Simulation summary

formula  space group  system  method  remark  result
monoclinic HfO2  -  Ti_Hf–H_i complex, net spin 1 μB at charge 0 and 0 μB at charge -1, in a metastable form at charge 0  DD-r²SCAN  one charge is never the lowest (negative U); a lower electronic state was found; one vibration describes it poorly; the host also self-traps holes; such barriers missed their lab check, and real ones can be far lower  hole capture barrier Eb (classical, CCD, initial charge state q = -1) 0.98 eV; Marcus-theory energy barrier to hole capture, initial charge -1 0.31 eV
InGaZnO4  P2/m  N_O–Zn_Ga complex, with its cations ordered, on the O site with 1 Ga + 3 In neighbours at a mean 2.15 Å, net spin 1 μB at charge +3 and 2 μB at charge +2, in a metastable form at charge +2  r2SCAN  it has rearranged away from the named sites; an unsure charge correction; from an extrapolated curve; such barriers missed their lab check, and real ones can be far lower  classical electron-capture energy barrier from the crossing of the configuration-coordinate curves, initial charge +3 0.18 eV; Marcus-theory energy barrier to electron capture, initial charge +3 0.19 eV; Marcus-theory energy barrier to hole capture, initial charge +2 0.26 eV
zircon (ZrSiO4)  -  Va_Zr, net spin 0 μB at charge 0 and 1 μB at charge -1, in a metastable form at charge -1  HSE06  a lower electronic state was found; one charge is never the lowest (negative U); the carrier changes its orbital on the way; from an extrapolated curve; such barriers missed their lab check, and real ones can be far lower  classical electron-capture energy barrier from the crossing of the configuration-coordinate curves, initial charge 0 0.00 eV
wurtzite GaN  P63mc  Ge on Ga's site next to a vacancy of N, net spin 1 μB at charge +1 and 0 μB at charge 0  r2SCAN  such barriers missed their lab check, and real ones can be far lower  classical electron-capture energy barrier from the crossing of the configuration-coordinate curves, initial charge +1 0.01 eV; Marcus-theory energy barrier to electron capture, initial charge +1 0.01 eV; hole capture barrier Eb (classical, CCD, initial charge state q = 0) 0.97 eV; Marcus-theory energy barrier to hole capture, initial charge 0 0.82 eV